Calculated properties

monoclinic Sc3SiTe2 in C2/m, #12, I(Te) defect (site 2 of 3), on 1 of 12 sublattice sites
functional: DFT-HSE06
D(E) averaged from about 0.4 eV below to about 0.4 eV above E_F: 0.347 states/eV per atom

Nb4AlC3 MAX phase
functional: SCAN
D(E) averaged from about 0.4 eV below to about 0.4 eV above E_F: 0.314 states/eV per atom

triclinic Ta3W3Mo2 in P-1, #2, neutral Mo(Ta) defect (next to 8 W), 32-atom host supercell
functional: r2SCAN+SOC
D(E) averaged from about 0.4 eV below to about 0.4 eV above E_F: 0.470 states/eV per atom

orthorhombic ordered In0.75Ga0.25Te in Cmmm, #65, neutral Te(Ga) defect, 32-atom host supercell
functional: DFT-PBEsol
D(E) averaged from about 0.4 eV below to about 0.4 eV above E_F: 0.433 states/eV per atom

Zr4SnSe10, Sc(Zr) defect (site 1 of 2) in a sheet, 25% Sc-doped
functional: DFT-PBEsol
D(E) averaged from about 0.4 eV below to about 0.4 eV above E_F: 0.271 states/eV per atom

tetragonal Sr2SnGe2 in P4/mbm, #127, neutral Sr(i) defect, 30-atom host supercell
functional: DFT-HSE06
remark: doubtful: the cell's symmetry or starting geometry may have kept it from a lower structure
D(E) averaged from about 0.4 eV below to about 0.4 eV above E_F: 0.317 states/eV per atom

triclinic PdNF in P-1, #2, Cl(F) defect, on 1 of 12 sublattice sites
functional: DFT-PBEsol
D(E) averaged from about 0.4 eV below to about 0.4 eV above E_F: 0.301 states/eV per atom

tetragonal W4IrCuAl10 in P4/mmm, #123, neutral Ir(W) defect (site 1 of 3), 32-atom host supercell
functional: DFT-PBEsol
D(E) averaged from about 0.4 eV below to about 0.4 eV above E_F: 0.448 states/eV per atom

perovskite Ti3AlC
functional: DFT-HSE06
D(E) averaged from about 0.4 eV below to about 0.4 eV above E_F: 0.447 states/eV per atom

cubic TiMn2Sb in Fm-3m, #225, neutral V(Sb) defect, 32-atom host supercell
functional: DFT-r2SCAN
remark: doubtful
D(E) averaged from about 0.4 eV below to about 0.4 eV above E_F: 0.451 states/eV per atom
spin polarization ratio near the Fermi energy: -34.32 %
net spin magnetisation per cell: 39.88 μ_B
largest local spin magnetic moment μ_spin: 3.612 μ_B

trigonal Nb4VC2N3 in P3m1, #156, neutral Vac(Nb) defect (site 4 of 4), 40-atom host supercell
functional: DFT-r2SCAN
D(E) averaged from about 0.4 eV below to about 0.4 eV above E_F: 0.403 states/eV per atom

hexagonal AgCuO2 in P63/mmc, #194, neutral V(Ag) defect, 32-atom host supercell
functional: DFT-HSE06
D(E) averaged from about 0.4 eV below to about 0.4 eV above E_F: 0.106 states/eV per atom
spin polarization ratio near the Fermi energy: 82.73 %
net spin magnetisation per cell: 15 μ_B
largest local spin magnetic moment μ_spin: 1.059 μ_B

Sr2CaLaIr in P4/mmm, neutral Sr vacancy, 30-atom cell
functional: DFT-r2SCAN
D(E) averaged from about 0.4 eV below to about 0.4 eV above E_F: 0.852 states/eV per atom

Pt5SSe4Te5 in P3m1, neutral Cu interstitial, 45-atom cell
functional: DFT-HSE06
D(E) averaged from about 0.4 eV below to about 0.4 eV above E_F: 0.303 states/eV per atom

monoclinic Y4CNSe2 in P2/m, #10, neutral Y(i) defect, 32-atom host supercell
functional: DFT-HSE06
D(E) averaged from about 0.4 eV below to about 0.4 eV above E_F: 0.238 states/eV per atom

rhombohedral La8AsP3Te4 in R-3m, #166, neutral V(La) defect (next to 3 P and 3 Te), 32-atom host supercell
functional: optPBE-vdW
D(E) averaged from about 0.4 eV below to about 0.4 eV above E_F: 0.395 states/eV per atom

Mg3Zr in P4/mmm, neutral H interstitial, 32-atom cell
functional: DFT-HSE06
D(E) averaged from about 0.4 eV below to about 0.4 eV above E_F: 0.427 states/eV per atom

Cr4CuTe8 in F-43m
functional: DFT-PBEsol
D(E) averaged from about 0.4 eV below to about 0.4 eV above E_F: 0.394 states/eV per atom
spin polarization ratio near the Fermi energy: 36.12 %
largest local spin magnetic moment μ_spin: 2.750 μ_B

tetragonal La2Pd5Si2 in P4/mmm, #123, neutral V(Pd) defect (12-fold site), 36-atom host supercell
functional: r2SCAN+SOC
D(E) averaged from about 0.4 eV below to about 0.4 eV above E_F: 0.445 states/eV per atom

tetragonal Zr2PtPdCu2In2 in P-4m2, #115
functional: BLYP
D(E) averaged from about 0.4 eV below to about 0.4 eV above E_F: 0.424 states/eV per atom

cubic HfCo4Ag in F-43m, #216
functional: DFT-PBEsol
D(E) averaged from about 0.4 eV below to about 0.4 eV above E_F: 1.224 states/eV per atom
spin polarization ratio near the Fermi energy: -58.89 %
largest local spin magnetic moment μ_spin: 1.267 μ_B

L12 PdCu3, Ta(Pd) defect, on 1 of 8 sublattice sites
functional: DFT-r2SCAN
D(E) averaged from about 0.4 eV below to about 0.4 eV above E_F: 0.393 states/eV per atom

trigonal LaGeI in P-3m1, #164
functional: r2SCAN+D3(BJ)
D(E) averaged from about 0.4 eV below to about 0.4 eV above E_F: 0.288 states/eV per atom

orthorhombic Sr2Ni4Ga3Sn in C222, #21, Pb(Ga) defect (4-fold site), on 1 of 9 sublattice sites
functional: HISS
D(E) averaged from about 0.4 eV below to about 0.4 eV above E_F: 0.375 states/eV per atom